Calculated properties

Within rVV10, PtSeTe (space group P3m1) is found to have a DOS within ~0.4 eV of E_F of 0.399 states/eV per atom.
the δ-platinum dibismuthide (110) surface (8.6 Å film) was studied in vdW-DF-cx (remark: doubtful), where its DOS within ~0.2 eV of E_F equals 0.492 states/eV per atom.
Within BEEF-vdW, the (110) surface of Rh2ZnGe (space group P4/mmm) (8.5 Å film) is found to have an electron work function of 4.93 eV.
Within DFT-HSE06, the LiCaCoH6 (110) surface (space group F-43m) (9.4 Å film) is found to have a vertical distance between the film's topmost and bottommost nuclei of 9.122 Å and a minimum distance between any two atoms of 1.510 Å.
A neutral Au antisite on the Cu site in AuCu (space group Pmma) (32-atom cell, Cu-rich) was studied in PET-MAD-S 1.6 (machine-learned potential) (remark: doubtful: it relaxed to a cell whose proportions differ from the given one's by over 8%), where its energy of formation equals 0.56 eV.
Within r2SCAN+D3(BJ), a freestanding sheet of HfTiV2Se8 (space group C2/m) (1 layer) is found to have a net spin moment of 0.20 μ_B/atom.
Within BEEF-vdW, Pt substituting for Nb in Nb (space group Im-3m) (1 in 32) is found to have a substitution energy of -1.63 eV.
Within DFT-PBEsol, the (101) surface of Ti4NiGe3 (space group I4/mcm) (11.0 Å film) is found to have a mean NN distance of 2.501 Å, a vertical distance between the film's topmost and bottommost nuclei of 9.633 Å and a minimum distance between any two atoms of 2.335 Å.
Within DFT-PBEsol, the Mg2Ir3Zn3 (010) surface (space group Amm2) (11.8 Å film) is found to have a DOS within ~0.2 eV of E_F of 0.546 states/eV per atom.
Within DFT-r2SCAN, a Co dopant on a Sn site in NiAs-type IrSn (space group P6_3/mmc) (5.56% Co) is found to have a unit cell dimension a of 3.968 Å, a unit-cell parameter c of 5.631 Å, a mean distance between the dopant and its 6 nearest neighbours of 2.564 Å and a change in average atomic volume of -1.107 %.
Within DFT-PBEsol, the BaMn3As3 (10-10) surface (space group P6_3/m) (15.0 Å film) (remark: doubtful) is found to have a mean NN distance of 2.515 Å, a vertical distance between the film's topmost and bottommost nuclei of 12.79 Å and a minimum distance between any two atoms of 2.383 Å.
A neutral Ni antisite on the Pd site in FePtPdNi (space group I-4m2) (32-atom cell) was studied in r2SCAN+rVV10, where its DOS within ~0.4 eV of E_F equals 0.734 states/eV per atom, its spin polarization near the Fermi level equals -62.19 %, its net spin magnetic moment per cell equals 39.41 μB and its maximum site-projected spin moment equals 3.427 μB.